First-principles data

formula, method, remark, "upper-bound log10 k(p→∞) at 200 °C, with k in s⁻¹", "upper-bound log10 k(p→∞) at 300 °C, with k in s⁻¹", "upper-bound log10 k(p→∞) at 400 °C, with k in s⁻¹"
gas-phase reaction SiMe3(SiH3) → SiMe2(SiH3) + Me, a collision-limit estimate on ωB97M(2)//PBE0-D3(BJ), not checked against measurements, -22.4, -15.2, -10.2